Calculated properties

bare (0001)-oriented slab of hexagonal La2O3, Xe atom (bonded to La of the surface) of reacted XeF2 (split into Xe (on La) and 2 × F (on La)), coverage 0.83 × 10¹⁴ cm⁻²
functional: PBEsol ΔSCF on r2SCAN+rVV10 geometries
remark: not checked against measurements; other products may be lower; a little less sure, as it converged slowly
core-level Xe 3d5/2 binding-energy shift (relative to Xe bonded to 2 F in gaseous XeF2): -3.53 eV